{"compound": "cubic HfWSi", "space_group": "F-43m, no. 216", "method": "r2SCAN", "density of electronic states g(E) within roughly 0.2 eV on either side of the Fermi level [states/eV per atom]": 0.946, "average vF [10⁵ m/s]": 2.086}
{"compound": "hexagonal EuPtBi", "space_group": "P-6m2, no. 187", "system": "2 GPa", "method": "r2SCAN", "remark": "doubtful: the cell isn't fully relaxed", "density of electronic states g(E) within roughly 0.2 eV on either side of the Fermi level [states/eV per atom]": 1.589, "average vF [10⁵ m/s]": 1.461, "spin polarization near EF [%]": 81.02, "highest spin moment of any atom [μB]": 6.453}
{"compound": "costibite cobalt antimony sulfide", "system": "2.5 GPa", "method": "PBEsol", "density of electronic states g(E) within roughly 0.2 eV on either side of the Fermi level [states/eV per atom]": 0.167}
{"compound": "cubic Ag2AuSn", "space_group": "Fm-3m, no. 225", "method": "r2SCAN", "density of electronic states g(E) within roughly 0.2 eV on either side of the Fermi level [states/eV per atom]": 0.260, "average vF [10⁵ m/s]": 11.96}